| Formula | Space group | Theory | Result |
|---|---|---|---|
| YMg$_{5}$Pt$_{2}$ | Immm | r²SCAN | occupation n_4d per Y atom 2.2; mean energy of the filled yttrium 4d states measured from the Fermi level -2.23 eV; occupation n_5d per Pt atom 9.4; mean energy of the filled platinum 5d states measured from the Fermi level -3.52 eV |
| NaBaB$_{9}$O$_{15}$ | R3c | r²SCAN | occupation n_5p per Ba atom 6.0; normalized first moment of the occupied Ba 5p projected density of states about the VBM -10.00 eV; occupation n_2p per B atom 1.1; normalized first moment of the occupied B 2p projected density of states about the VBM -4.74 eV; occupation n_2p per O atom 4.9; normalized first moment of the occupied O 2p projected density of states about the VBM -2.85 eV |
| GdInF6 | Fm-3m | r²SCAN | occupation n_5p per In atom 0.5; normalized first moment of the occupied In 5p projected density of states about the VBM -2.72 eV; occupation n_2p per F atom 5.6; normalized first moment of the occupied F 2p projected density of states about the VBM -1.53 eV |
| C$_{14}$H$_{13}$NO$_{6}$ | P-1 | r²SCAN+rVV10 | occupation n_2p per N atom 3.0; normalized first moment of the occupied N 2p projected density of states about the VBM -6.72 eV |
| Sr$_{2}$Ca$_{2}$SbAsO | I4mm | r²SCAN+rVV10 | occupation n_4p per As atom 5.0; normalized first moment of the occupied As 4p projected density of states about the VBM -1.23 eV; occupation n_2p per O atom 5.4; normalized first moment of the occupied O 2p projected density of states about the VBM -3.45 eV |
| Pd$_{6}$Cu$_{2}$Sb | C2/m | r²SCAN | occupation n_4d per Pd atom 9.4; mean energy of the filled palladium 4d states measured from the Fermi level -2.82 eV; occupation n_3d per Cu atom 9.8; mean energy of the filled copper 3d states measured from the Fermi level -2.29 eV; occupation n_5s per Sb atom 1.5; mean energy of the filled antimony 5s states measured from the Fermi level -10.66 eV |
| Ti2NbRu | P4/mmm | r²SCAN | occupation n_3d per Ti atom 2.8; mean energy of the filled titanium 3d states measured from the Fermi level -1.93 eV; occupation n_4d per Nb atom 4.5; mean energy of the filled niobium 4d states measured from the Fermi level -1.73 eV; occupation n_4d per Ru atom 7.4; mean energy of the filled ruthenium 4d states measured from the Fermi level -2.85 eV |
| RbTl$_{2}$F$_{8}$ | C2/m | r²SCAN | occupation n_2p per F atom 5.5; normalized first moment of the occupied F 2p projected density of states about the VBM -1.32 eV |